## SrPb2Te3 [P-3m1, no. 164]
hybrid DFT (HSE06) results
lowest Γ-point phonon frequency excluding acoustic modes (imaginary reported as negative): 38.69 cm⁻¹

## WMo3Se4Te4 [P3m1, no. 156], applied [1-100]–[11-20] shear of +1.12%
r2SCAN+D3(BJ) results
lowest Γ-point phonon frequency excluding acoustic modes (imaginary reported as negative): 16.11 cm⁻¹

## IrPS [P213, no. 198], +3.6% uniaxial strain parallel to [001]
DFT (PBEsol) results
lowest Γ-point phonon frequency excluding acoustic modes (imaginary reported as negative): 132.3 cm⁻¹

## NaLi2BiBr6 [R-3, no. 148], biaxially strained by +2.25% in the (0001) plane, cell otherwise fixed
DFT (r2SCAN) results
lowest Γ-point phonon frequency excluding acoustic modes (imaginary reported as negative): 40.95 cm⁻¹
average high-frequency dielectric constant: 3.429
long-wavelength index of refraction (isotropic average): 1.852
optical birefringence (extraordinary minus ordinary): -0.178

## Ba4RhAsBrCl [P2/m], +2% uniaxial strain along [010]
r2SCAN+D3(BJ) results
lowest Γ-point phonon frequency excluding acoustic modes (imaginary reported as negative): 27.54 cm⁻¹

## CuSO4 (copper(II) sulfate) [I-4, no. 82], fixed AgSO4 cell
DFT (r2SCAN) results
remark: doubtful: the cells may be in different spin or electronic states, so their differences needn't come from the stated change
lowest Γ-point phonon frequency excluding acoustic modes (imaginary reported as negative): 131.7 cm⁻¹

## Hf2Ru [P4/mmm], on the lattice of Ta2Ru
DFT (PBEsol) results
lowest Γ-point phonon frequency excluding acoustic modes (imaginary reported as negative): 74.76 cm⁻¹

## LuYO3 [P21/m, no. 11], fixed LaYO3 cell
r2SCAN+D3(BJ) results
lowest Γ-point phonon frequency excluding acoustic modes (imaginary reported as negative): -55.14 cm⁻¹
average high-frequency dielectric constant: 3.303
long-wavelength index of refraction (isotropic average): 1.817

## CsBi2F7 [Cmmm, no. 65]
DFT (r2SCAN) results
lowest Γ-point phonon frequency excluding acoustic modes (imaginary reported as negative): -71.87 cm⁻¹

## La2MnCoSi6 [Amm2, no. 38], -1.5% isotropic strain within the (001) plane
DFT (PBEsol) results
lowest Γ-point phonon frequency excluding acoustic modes (imaginary reported as negative): 111.3 cm⁻¹

## VMnAl2 [F-43m, no. 216], -2% uniaxial strain parallel to [110]
hybrid DFT (HSE06) results
lowest Γ-point phonon frequency excluding acoustic modes (imaginary reported as negative): 166.7 cm⁻¹

## AlNb4 [I4/m, no. 87], fixed AlW4 cell
DFT (r2SCAN) results
lowest Γ-point phonon frequency excluding acoustic modes (imaginary reported as negative): 138.8 cm⁻¹

## Sr2CAs2ClBr [Cm, no. 8]
SevenNet-0+D3(BJ) (machine-learned potential) results
remark: doubtful: it relaxed to a cell whose proportions differ from the given one's by over 8%
lowest Γ-point phonon frequency excluding acoustic modes (imaginary reported as negative): 50.30 cm⁻¹

## In7N3Sb4 [R3, no. 146]
PET-OMat-S (machine-learned potential) results
lowest Γ-point phonon frequency excluding acoustic modes (imaginary reported as negative): 41.30 cm⁻¹

## Mg2HgGe [Fm-3m]
DFT (r2SCAN) results
lowest Γ-point phonon frequency excluding acoustic modes (imaginary reported as negative): 74.52 cm⁻¹

## Sc4Al3N7 [R3m, no. 160]
DFT (PBEsol) results
lowest Γ-point phonon frequency excluding acoustic modes (imaginary reported as negative): 98.70 cm⁻¹
directionally averaged lattice thermal conductivity κ_L at 300 K: 17.96 W m-1 K-1
lattice contribution to the thermal conductivity normal to the c axis at 300 K: 18.77 W m-1 K-1
c-axis phonon thermal conductivity κ_ph at T = 300 K: 16.35 W m-1 K-1
directionally averaged lattice thermal conductivity at 300 K without isotope scattering: 17.96 W m-1 K-1

## Al2Sc2Zr [I4/mmm]
DFT (PBEsol) results
lowest Γ-point phonon frequency excluding acoustic modes (imaginary reported as negative): 125.6 cm⁻¹

## AgLu2AsSe2 [I-4m2], on the lattice of AgIn2AsSe2
optB88-vdW results
lowest Γ-point phonon frequency excluding acoustic modes (imaginary reported as negative): 24.17 cm⁻¹

## TiNbRuAl5 [P4/mmm]
PET-OMat-S (machine-learned potential) results
lowest Γ-point phonon frequency excluding acoustic modes (imaginary reported as negative): 65.57 cm⁻¹

## TiNbGaAl [Pmmm, no. 47], -2% isotropic strain within the (100) plane
DFT (r2SCAN) results
lowest Γ-point phonon frequency excluding acoustic modes (imaginary reported as negative): 163.4 cm⁻¹

## CdZn3S3Se [R3m, no. 160], applied [0001]–[11-20] shear of +1.5%
Stillinger-Weber (force field) results
lowest Γ-point phonon frequency excluding acoustic modes (imaginary reported as negative): 58.78 cm⁻¹

## TaAu [P4/nmm, no. 129], -1.2% uniaxial strain parallel to [100]
DFT (r2SCAN) results
lowest Γ-point phonon frequency excluding acoustic modes (imaginary reported as negative): 46.00 cm⁻¹

## Rb4SSe [P4/mmm, no. 123], +0.5% isotropic strain within the (001) plane
GAM results
lowest Γ-point phonon frequency excluding acoustic modes (imaginary reported as negative): 48.35 cm⁻¹
average high-frequency dielectric constant: 3.276
long-wavelength index of refraction (isotropic average): 1.810
optical birefringence (extraordinary minus ordinary): 0.000

## TaO (tantalum monoxide) [R-3m, no. 166], 16 GPa
DFT (r2SCAN) results
lowest Γ-point phonon frequency excluding acoustic modes (imaginary reported as negative): 250.4 cm⁻¹

## ZnZrF6 (zinc hexafluorozirconate) [R-3, no. 148], +1.6% strain along [0001], no Poisson relaxation
DFT (r2SCAN) results
lowest Γ-point phonon frequency excluding acoustic modes (imaginary reported as negative): 81.87 cm⁻¹
average high-frequency dielectric constant: 2.216
long-wavelength index of refraction (isotropic average): 1.489
optical birefringence (extraordinary minus ordinary): 0.015

## BaCd4La [F-43m]
PET-OMat-S (machine-learned potential) results
lowest Γ-point phonon frequency excluding acoustic modes (imaginary reported as negative): 57.46 cm⁻¹

## La2NiGe3 [Pmm2, no. 25]
hybrid DFT (HSE06) results
lowest Γ-point phonon frequency excluding acoustic modes (imaginary reported as negative): 44.07 cm⁻¹

## CoPdNi4 [P3m1, no. 156], +1.2% uniaxial strain parallel to [11-20]
DFT (PBEsol) results
lowest Γ-point phonon frequency excluding acoustic modes (imaginary reported as negative): 67.13 cm⁻¹

## cinnabar-type cadmium telluride, +0.5% uniaxial strain parallel to [1-100]
Stillinger-Weber (force field) results
lowest Γ-point phonon frequency excluding acoustic modes (imaginary reported as negative): 15.74 cm⁻¹

## LaIBr2 [Cmc21, no. 36], +2% strain along [100], no Poisson relaxation
r2SCAN+D3(BJ) results
lowest Γ-point phonon frequency excluding acoustic modes (imaginary reported as negative): 47.47 cm⁻¹

## TiAg [Pmma, no. 51]
DFT (r2SCAN) results
lowest Γ-point phonon frequency excluding acoustic modes (imaginary reported as negative): 88.87 cm⁻¹

## Y4PSb3 [Cmmm, no. 65], fixed Sc4PSb3 cell
DFT (PBEsol) results
lowest Γ-point phonon frequency excluding acoustic modes (imaginary reported as negative): 76.19 cm⁻¹